Computed values

crystal & symmetry & method & remark & formation energy per atom [eV atom⁻¹] \\
\hline
ZnCd7S2Se4Te2 & Imm2 & r²SCAN+rVV10 & doubtful: it includes the strain energy of another functional's geometry & -0.65 \\